Simulation summary

Cu [Fm-3m], Mn-Ru pair (Mn on Cu's site and Ru on Cu's site), 108-site supercell by r2SCAN (remark: this method missed its lab check on indium's pairs in Cu and Ag) => E_bind for the most energetically favourable geometry found (positive if bound) 0.209 eV
Mo [Im-3m], Si-H pair (Si on Mo's site and interstitial H), 108-site supercell, 2.89 Å apart, sharing 2 host neighbours, H beside 4 Mo by r2SCAN (remark: not checked against measurements) => pair binding energy (positive when binding is favorable) 0.040 eV